Calculated properties

MgZnO2 [R3m, rhombohedral], P = 5 GPa / r2SCAN / computed band gap: 2.30 eV; vs expt.: Mg0.5Zn0.5O (alloy): band gap 4.5 eV (film)
In2AlN3 [P63mc, hexagonal] / HSE06 / computed smallest direct gap: 1.526 eV
Sr2LuAgF8 [I4/mmm, tetragonal] / MS0 (remark: doubtful) / hole mass (harmonic mean over directions): 8.030 m_e
YScIn2N4 [R-3m, rhombohedral], P = 10 GPa / MACE-MPA-0 (machine-learned potential) / volume: 12.3 Å³/atom
TiNi2P2 [P-3m1] / WC / volume: 13.1 Å³/atom
AuPS2 [Pm, monoclinic] / r2SCAN+D4 / lowest optical phonon at the zone centre (negative if imaginary): 104.2 cm⁻¹
MoSnO4 [P213, cubic], (001) in-plane biaxial strain of -1.5% / r2SCAN / lowest optical phonon at the zone centre (negative if imaginary): 53.78 cm⁻¹ / mean electronic relative permittivity: 4.459 / long-wavelength refractive index (mean over directions): 2.111
Ta2HfAsP2 [Amm2, orthorhombic], at the lattice parameters of Ta2NbAsP2 / r2SCAN+SOC / computed band gap: 0.00 eV
FrBa2F5 [I4/mmm, tetragonal] / MS0 / energy of formation: -3.51 eV/atom
CsIrSe2 [P-3m1], on the lattice of CsIrS2 / AK13 / mean electronic relative permittivity: 8.459 / long-wavelength refractive index (mean over directions): 2.908
SbTe3Se2 [Pm, monoclinic] / PET-OMAD-S (machine-learned potential) / shear modulus (Hill average): 11.12 GPa / Young's modulus (Hill average): 30.78 GPa / highest zone-centre vibration of the computed cell: 161.0 cm⁻¹ / Poisson's ratio (Hill average): 0.384 / longitudinal speed of sound in a polycrystal: 3.011 km/s / transverse speed of sound in a polycrystal: 1.305 km/s
Ga3AlN4 [P-43m, cubic], (001) in-plane biaxial strain of +2.4%, no out-of-plane cell relaxation / PBEsol / energy relative to the unstrained cell: 15.83 meV/atom / mean in-plane stress, positive in tension: 9.204 GPa
Sc2SiTe [R-3m, rhombohedral] / OFR2 / volume: 22.6 Å³/atom
CoPd3Si8 [Pm-3m, cubic] / HSE06 / density of states within about 0.4 eV of the Fermi level: 0.170 states/eV per atom
Au5In [R32, rhombohedral] / PBEsol (remark: without LO-TO splitting) / top optical phonon: 144 cm-1
Ge3Sb4 [Fd-3m] / rev-vdW-DF2 / volume: 29.2 Å³/atom
CdBe7S5Se3 [P3m1, trigonal] / GAM / energy of formation: -0.33 eV/atom
B4AsP3 [P-43m] / PBEsol / volume: 12.0 Å³/atom
Zn2SSe [P-4m2], at 3 GPa / LDA (remark: without LO-TO splitting) / top optical phonon: 339 cm-1
RaPdCl6 [R-3m, rhombohedral] / PBEsol / hole mass (harmonic mean over directions): 1.508 m_e / shear modulus (Hill average): 10.43 GPa / Young's modulus (Hill average): 27.38 GPa / elastic constant C11: 29.71 GPa / elastic constant C12: 16.14 GPa
TaW3Mo3Al [R3, rhombohedral] / PET-OMAD-S (machine-learned potential) / volume: 15.7 Å³/atom
Al4PAs2Sb [I-4, tetragonal] / GFN1-xTB (tight binding) / bulk modulus: 70 GPa
K2NaLuF6 [I4/m] / DD-RSH-CAM / computed band gap: 13.43 eV
NbRuRhAl [I-4m2, tetragonal] / LDA / volume: 14.2 Å³/atom
LiInSSe [I212121, orthorhombic], -3% [100] uniaxial strain / r2SCAN / static permittivity: 8.1
LaYCu2In6 [Amm2] / PBEsol / volume: 22.6 Å³/atom
YLuO4 [C2/m, monoclinic] / MACE-MPA-0 (machine-learned potential) / volume: 12.7 Å³/atom
InGaAs2 [R-3m] / PET-OMat-S (machine-learned potential) / highest zone-centre vibration of the computed cell: 248.2 cm⁻¹
Mo4GaGeC2 [P-6m2, hexagonal] / PBEsol / volume: 13.0 Å³/atom
Hf2TiFe6Sn3 [Immm] / SCAN / computed band gap: 0.48 eV
Ta5Ru [P4/mmm, tetragonal] / OFR2 / volume: 17.0 Å³/atom
Si3C [R3m, rhombohedral], P = 5 GPa / HSE03 / density of states within about 0.2 eV of the Fermi level: 0.156 states/eV per atom / mean Fermi velocity: 7.705 10⁵ m/s